First-principles data

delafossite copper(I) gallium oxide, Ni at the Cu position (Ni_Cu); r²SCAN with HSE06 band edges; unpaired electrons (charge +1) 2; unpaired electrons (charge 0) 1; unpaired electrons (charge -1) 0.00
ordered Zr0.5Ti0.5O2 (space group #13), Ti self-interstitial (Ti_i); r²SCAN with HSE06 band edges (remark: further charges may be stable); transition level above valence band (+4/+3) 3.21 eV; transition level below conduction band (+4/+3) 1.54 eV; transition level above valence band (+3/+2) 3.43 eV; transition level below conduction band (+3/+2) 1.32 eV; transition level above valence band (+2/+1) 3.64 eV; transition level below conduction band (+2/+1) 1.10 eV
hexagonal lanthanum(III) oxide (space group #164), vacancy–F complex (V_La–F_O); PBE0 (remark: F_O–v_La can rearrange into a lower defect; a level of F_O(0) may be missing); binding energy (positive if they attract) (F_O(0) + v_La(-3) → F_O–v_La(-3)) 0.43 eV
β-calcium tetraborate, Dy at the Ca position (Dy_Ca); r²SCAN with HSE06 band edges (remark: 4f levels left out); transition level above valence band (+1/-1) 6.13 eV; transition level below conduction band (+1/-1) 2.46 eV; transition level above valence band (-1/-2) 7.67 eV; transition level below conduction band (-1/-2) 0.92 eV